First-principles data

We ran PBEsol+DMFT on TiNiSi4 (R-3m) and found that its largest lasting moment of a d shell in the paramagnet is 0.124 μB, its largest instantaneous moment of a d shell is 1.648 μB and its mass enhancement of the quasiparticles is 1.127. We ran PBEsol on Au1 La1 Y1 Zn1 (P4mm, tetragonal) and found that its elastic constant C13 is 55.06 GPa, its elastic constant C33 is 98.17 GPa, its elastic constant C44 is 31.36 GPa, its Drude plasma energy (mean over directions) is 3.731 eV, its Drude plasma energy (in the basal plane) is 3.966 eV and its Drude plasma energy (along c) is 3.210 eV. When Mo2IrNi (I4/mmm) is calculated with PBEsol, the volume is 14 Å³/atom. We ran PBEsol on C2 Ge5 Pb1 Si6 (R3m, rhombohedral) (remark: without LO-TO splitting) and found that its highest zone-center phonon is 750 cm-1.